{"formula": "CaHf7O15", "sg": "P-1", "xc": "r2SCAN shifted to the HSE06 gap", "onset of direct absorption at 1 per μm [eV]": 5.88, "theoretical onset above band gap [eV]": 0.18, "onset of direct absorption at 10 per μm [eV]": 6.46, "direct absorption at 589 nm [per μm]": 0.00, "efficiency of an ideal solar cell 0.5 μm thick by direct absorption [%]": 0.0}
{"formula": "C16H22N8O", "sg": "C2, monoclinic", "xc": "r2SCAN+rVV10 shifted to the HSE06 gap", "onset of direct absorption at 1 per μm [eV]": 4.16, "theoretical onset above band gap [eV]": 0.08, "onset of direct absorption at 10 per μm [eV]": 4.24, "direct absorption at 589 nm [per μm]": 0.00, "efficiency of an ideal solar cell 0.5 μm thick by direct absorption [%]": 0.0}
{"formula": "Bi3NF6", "sg": "Pbcm, orthorhombic", "xc": "r2SCAN shifted to the HSE06 gap with spin–orbit coupling", "onset of direct absorption at 1 per μm [eV]": 3.74, "theoretical onset above band gap [eV]": 0.10, "onset of direct absorption at 10 per μm [eV]": 4.62, "direct absorption at 589 nm [per μm]": 0.00, "efficiency of an ideal solar cell 0.5 μm thick by direct absorption [%]": 0.5}
{"formula": "Li4GaRh3O8", "sg": "R-3m, rhombohedral", "xc": "r2SCAN shifted to the HSE06 gap", "onset of direct absorption at 1 per μm [eV]": 3.59, "theoretical onset above band gap [eV]": 0.22, "onset of direct absorption at 10 per μm [eV]": 3.79, "direct absorption at 589 nm [per μm]": 0.00, "efficiency of an ideal solar cell 0.5 μm thick by direct absorption [%]": 1.0}
{"formula": "α-BeSO4", "xc": "r2SCAN shifted to the HSE06 gap", "onset of direct absorption at 1 per μm [eV]": 10.14, "theoretical onset above band gap [eV]": 1.00, "onset of direct absorption at 10 per μm [eV]": 10.68, "direct absorption at 589 nm [per μm]": 0.00, "efficiency of an ideal solar cell 0.5 μm thick by direct absorption [%]": 0.0}
{"formula": "C15H15O2RuS", "sg": "P-1, triclinic", "xc": "r2SCAN+rVV10 shifted to the HSE06 gap", "onset of direct absorption at 1 per μm [eV]": 3.25, "theoretical onset above band gap [eV]": 0.07, "onset of direct absorption at 10 per μm [eV]": 3.83, "direct absorption at 589 nm [per μm]": 0.00, "efficiency of an ideal solar cell 0.5 μm thick by direct absorption [%]": 1.2}
{"formula": "C14H12O5S", "sg": "P-1", "xc": "r2SCAN+rVV10 shifted to the HSE06 gap", "onset of direct absorption at 1 per μm [eV]": 4.02, "theoretical onset above band gap [eV]": 0.01, "onset of direct absorption at 10 per μm [eV]": 4.02, "direct absorption at 589 nm [per μm]": 0.00, "efficiency of an ideal solar cell 0.5 μm thick by direct absorption [%]": 0.0}
{"formula": "C19H14O2", "sg": "P-1, triclinic", "xc": "r2SCAN+rVV10 shifted to the HSE06 gap", "onset of direct absorption at 1 per μm [eV]": 4.38, "theoretical onset above band gap [eV]": 0.10, "onset of direct absorption at 10 per μm [eV]": 4.68, "direct absorption at 589 nm [per μm]": 0.00, "efficiency of an ideal solar cell 0.5 μm thick by direct absorption [%]": 0.0}
{"formula": "CdMnBr4", "sg": "R-3m, rhombohedral", "xc": "r2SCAN+U+rVV10 shifted to the HSE06 gap", "onset of direct absorption at 1 per μm [eV]": 4.63, "theoretical onset above band gap [eV]": 0.72, "onset of direct absorption at 10 per μm [eV]": 5.13, "direct absorption at 589 nm [per μm]": 0.00, "efficiency of an ideal solar cell 0.5 μm thick by direct absorption [%]": 0.0}
{"formula": "(NH4)3Fe(PO3F)2F2", "sg": "P21/m", "xc": "r2SCAN+U+rVV10 shifted to the HSE06 gap", "onset of direct absorption at 1 per μm [eV]": 4.24, "theoretical onset above band gap [eV]": 0.00, "onset of direct absorption at 10 per μm [eV]": 4.39, "direct absorption at 589 nm [per μm]": 0.00, "efficiency of an ideal solar cell 0.5 μm thick by direct absorption [%]": 0.0}
{"formula": "Cd3(CO3)(SeO3)(OH)2", "sg": "Pnma, orthorhombic", "xc": "r2SCAN+rVV10 shifted to the HSE06 gap", "onset of direct absorption at 1 per μm [eV]": 5.32, "theoretical onset above band gap [eV]": 0.45, "onset of direct absorption at 10 per μm [eV]": 5.89, "direct absorption at 589 nm [per μm]": 0.00, "efficiency of an ideal solar cell 0.5 μm thick by direct absorption [%]": 0.0}
{"formula": "BiCo2BP2O10", "sg": "P21/m, monoclinic", "xc": "r2SCAN+U shifted to the HSE06 gap", "onset of direct absorption at 1 per μm [eV]": 4.98, "theoretical onset above band gap [eV]": 0.06, "onset of direct absorption at 10 per μm [eV]": 6.28, "direct absorption at 589 nm [per μm]": 0.00, "efficiency of an ideal solar cell 0.5 μm thick by direct absorption [%]": 0.0}